First-principles data

## As1 Ca1 Mg1 Sb1 Sr1 (space group Cmc21, #36), Al-for-Mg substitution
DD-RSH-CAM results
transition level above valence band (+1/0): 1.68 eV
transition level below conduction band (+1/0): 0.02 eV